Simulation summary

crystal  space group  system  theory  remark  result
Mo  Im-3m  Ag migration by the vacancy mechanism, bcc, on Mo's site, paired with a vacancy of Mo  r²SCAN  -  energy barrier for three-dimensional migration 1.48 eV; energy of the highest saddle point for an impurity jump 0.64 eV; Q (diffusion) 4.03 eV; vacancy formation energy (E_vf) 3.07 eV; E_b(sol–vac) (attraction positive) 0.51 eV
wurtzite GaN  -  W interstitial migration, 2+ charge state, unpaired electrons: 2  RPA+ on HSE06's orbitals  this method missed its lab check  barrier height for (0 0 1) in-plane migration 1.10 eV
BiSbTe3  P2/m  Te interstitial migration, path: the easiest  HSE06 on a learned potential's paths  -  E_m 0.27 eV
bixbyite In2O3  -  La interstitial migration, 3+ charge state  HSE  this method missed its lab check  migration barrier in all three dimensions 2.11 eV